[ωB97M(2)//PBE0-D3(BJ)] gas-phase reaction Hf(NH2)(NMe2)3 → Hf(NMe2)3 + NH2 (remark: not checked against measurements): bond dissociation enthalpy at 298 K = 447.3 kJ/mol
[CCSD(T)//PBE0-D3(BJ)] gas-phase reaction TiF4(NH3) → TiF4 + NH3 (remark: not checked against measurements): bond dissociation enthalpy at 298 K = 79.0 kJ/mol
[r2SCAN-D4//PBE0-D3(BJ)] gas-phase reaction Se(SMe)2 → Se(SMe) + SMe (remark: not checked against measurements): bond dissociation enthalpy at 298 K = 197.9 kJ/mol
[PBE0-D3(BJ)] gas-phase reaction InMe2(NC4H8) → InMe2 + NC4H8, NC4H8: pyrrolidino (remark: not checked against measurements): bond dissociation enthalpy at 298 K = 241.6 kJ/mol, ΔrS(298 K, 1 bar) = 179 J/(mol K)
[ωB97M(2)//PBE0-D3(BJ)] gas-phase reaction Ni(C2H4)(CO)3 → Ni(C2H4)(CO)2 + CO (remark: this method missed its lab check): bond dissociation enthalpy at 298 K = 111.2 kJ/mol
[ωB97M-V//PBE0-D3(BJ)] gas-phase reaction TiF(OMe)3 → Ti(OMe)3 + F: bond dissociation enthalpy at 298 K = 553.2 kJ/mol, G(products) − G(reactants) at 298 K and 1 bar = 501 kJ/mol, G(products) − G(reactants) at 500 K and 1 bar = 464 kJ/mol, G(products) − G(reactants) at 700 K and 1 bar = 428 kJ/mol
[ωB97M-V//PBE0-D3(BJ)] gas-phase reaction TiEt → Ti + Et (remark: a ground state's spin is unsure): bond dissociation enthalpy at 298 K = 179.6 kJ/mol, G(products) − G(reactants) at 298 K and 1 bar = 142 kJ/mol, G(products) − G(reactants) at 500 K and 1 bar = 116 kJ/mol, G(products) − G(reactants) at 700 K and 1 bar = 90 kJ/mol
[ωB97M-V//PBE0-D3(BJ)] gas-phase reaction SnMe3(CH2SiMe3) → SnMe3 + CH2SiMe3: bond dissociation enthalpy at 298 K = 297.3 kJ/mol, G(products) − G(reactants) at 298 K and 1 bar = 238 kJ/mol, G(products) − G(reactants) at 500 K and 1 bar = 197 kJ/mol, G(products) − G(reactants) at 700 K and 1 bar = 156 kJ/mol
[ωB97M(2)//PBE0-D3(BJ)] gas-phase reaction InMe2(OCH2CF3) → InMe2 + OCH2CF3 (remark: not checked against measurements): bond dissociation enthalpy at 298 K = 368.0 kJ/mol
[ωB97M(2)//PBE0-D3(BJ)] gas-phase reaction CuCp(OH2) → CuCp + H2O (remark: this method missed its lab check): bond dissociation enthalpy at 298 K = 90.9 kJ/mol
[ωB97M-V//PBE0-D3(BJ)] gas-phase reaction YEtCl2 → YCl2 + Et (remark: not checked against measurements): bond dissociation enthalpy at 298 K = 278.5 kJ/mol, G(products) − G(reactants) at 298 K and 1 bar = 228 kJ/mol, G(products) − G(reactants) at 500 K and 1 bar = 191 kJ/mol, G(products) − G(reactants) at 700 K and 1 bar = 155 kJ/mol
[CCSD(T)//PBE0-D3(BJ)] gas-phase reaction SiF3(OSiMe3) → SiF3 + OSiMe3 (remark: not checked against measurements): bond dissociation enthalpy at 298 K = 617.8 kJ/mol
[ωB97M-V//PBE0-D3(BJ)] gas-phase reaction Pd(OAc)2 → Pd(OAc) + OAc (remark: not checked against measurements): bond dissociation enthalpy at 298 K = 333.0 kJ/mol, G(products) − G(reactants) at 298 K and 1 bar = 269 kJ/mol, G(products) − G(reactants) at 500 K and 1 bar = 224 kJ/mol, G(products) − G(reactants) at 700 K and 1 bar = 180 kJ/mol
[ωB97M(2)//PBE0-D3(BJ)] gas-phase reaction TiF4(NCMe) → TiF4 + MeCN, NCMe: acetonitrile (remark: not checked against measurements): bond dissociation enthalpy at 298 K = 48.9 kJ/mol
[PBE0-D3(BJ)] gas-phase reaction AlCl2(NMe2) → AlCl2 + NMe2 (remark: not checked against measurements): bond dissociation enthalpy at 298 K = 368.1 kJ/mol, ΔrS(298 K, 1 bar) = 190 J/(mol K)
[ωB97M(2)//PBE0-D3(BJ)] gas-phase reaction Ir(Me-amd)(cod) → Ir(cod) + Me-amd, Me-amd: N,N'-dimethylacetamidinato, cod: 1,5-cyclooctadiene (remark: not checked against measurements): bond dissociation enthalpy at 298 K = 487.3 kJ/mol
[CCSD(T)//PBE0-D3(BJ)] the gas-phase reaction ZnCl(NCO) → ZnCl + NCO (remark: not checked against measurements): bond dissociation enthalpy at 298 K = 431.5 kJ/mol
[ωB97M-V//PBE0-D3(BJ)] gas-phase reaction BiMe2(SMe) → BiMe2 + SMe (remark: not checked against measurements): bond dissociation enthalpy at 298 K = 220.1 kJ/mol, G(products) − G(reactants) at 298 K and 1 bar = 172 kJ/mol, G(products) − G(reactants) at 500 K and 1 bar = 138 kJ/mol, G(products) − G(reactants) at 700 K and 1 bar = 104 kJ/mol
[ωB97M(2)//PBE0-D3(BJ)] gas-phase reaction Ba(EtCp)2 → Ba(EtCp) + EtCp (remark: not checked against measurements): bond dissociation enthalpy at 298 K = 372.0 kJ/mol
[ωB97M-V//PBE0-D3(BJ)] gas-phase reaction GeMe2Cl2 → GeMe2Cl + Cl: bond dissociation enthalpy at 298 K = 416.3 kJ/mol, G(products) − G(reactants) at 298 K and 1 bar = 373 kJ/mol, G(products) − G(reactants) at 500 K and 1 bar = 344 kJ/mol, G(products) − G(reactants) at 700 K and 1 bar = 315 kJ/mol
[CCSD(T)//PBE0-D3(BJ)] the gas-phase reaction WF6(NHMe2) → WF6 + HNMe2: bond dissociation enthalpy at 298 K = 64.1 kJ/mol
[CCSD(T)//PBE0-D3(BJ)] the gas-phase reaction NiBr2 → NiBr + Br (remark: the program warned about an electronic state): bond dissociation enthalpy at 298 K = 296.3 kJ/mol
[ωB97M(2)//PBE0-D3(BJ)] gas-phase reaction Co(MeCp)(chd) → Co(chd) + MeCp, chd: 1,3-cyclohexadiene (remark: not checked against measurements; far from the other functionals; a ground state's spin is unsure): bond dissociation enthalpy at 298 K = 626.3 kJ/mol
[CCSD(T)//PBE0-D3(BJ)] gas-phase reaction CF3 → CF2 + F: bond dissociation enthalpy at 298 K = 345.7 kJ/mol